DFT results

BiPt<sub>3</sub>O<sub>8</sub> [P6<sub>3</sub>mc] by r²SCAN -> ΔE<sub>f</sub> -0.7 eV atom⁻¹
KFe<sub>3</sub>(HAsO<sub>4</sub>)<sub>2</sub>(AsO<sub>4</sub>)<sub>2</sub> [C2/c] by r2SCAN+U -> ΔE<sub>f</sub> -1.6 eV atom⁻¹